Computed values

Formula; Space group; Case; Functional; Remark; Average volume per atom [Å3/atom]
La2GaCoO6; R-3; -; PET-OMat-S (machine-learned potential); -; 11.7
Pd2LaBaP2; #164; at 1.5 GPa; PBEsol; -; 21.6
Na2YBiSe4; P2/m; -; MACE-MPA-0 (machine-learned potential); -; 26.9
MgTlBiCl6; P312; -; HSE06; -; 32.1
Ag3As; #59; -; HSE12; -; 18.0
half-Heusler LiZnAs; F-43m; at 3 GPa; PET-OMat-S (machine-learned potential); -; 16.9
AlCdGeN3; #4; -; PBEsol; -; 12.1
Ir3CoTa2; #166; -; HSE06; doubtful: the cells may be in different spin or electronic states, so their differences needn't come from the stated change; 14.8